formula & space group & functional & n(589 nm) at 16° from c & real part of the refractive index for E ∥ b at 589 nm & index of refraction at 50° to the a-axis for a wavelength of 589 nm \\
\hline
sodium strontium osmium oxide Na$_{2}$SrOsO$_{6}$ & P2$_{1}$/c & r2SCAN shifted to the HSE06 gap & 2.68 & 2.73 & 2.78 \\